| crystal | case | theory | remark | activation barrier (from the adsorbed state) [eV] | transition-state energy (relative to the separated reactants) [eV] | reverse barrier (from the adsorbed products) [eV] | overall barrier (largest rise from any state to a later one, desorption included) [eV] |
|---|---|---|---|---|---|---|---|
| α-cristobalite SiO2(101), θ(F) = 4.9 nm⁻² | ligand transfer F* + HfCl4 → Cl* + HfFCl3, which hands Cl to a top Si atom (originally bonded to 3 O and 1 F), 1.63 nm² cell | RPBE//r2SCAN+rVV10 | r2SCAN+rVV10 missed its lab check on barriers; a higher saddle may lie on the way | 1.42 | 1.73 | 1.09 | 1.73 |